First-principles data

We ran HISS on a neutral magnesium vacancy in Mg2Y2Cu in No. 15 (supercell size: 30 atoms) and found that its N(E) within ~0.4 eV of EF is 0.630 states/eV per atom.
When HfRh2Zn in No. 123 is calculated with BEEF-vdW, the N(E) within ~0.4 eV of EF is 0.191 states/eV per atom.